Calculated properties

Task: estimate the rev-vdW-DF2 result for MoVSe4 [P-6m2].
Answer: maximum spin magnetic moment on a single atom 0.835 μB

Task: estimate the PBEsol result for an isolated sheet of CdSb2SnS6.
Answer: mean nearest-neighbour distance 2.447 Å, thickness between the outermost atoms 3.676 Å, a-axis lattice constant 6.599 Å and Sb-site bond length averaged over the 4 nearest neighbours 2.451 Å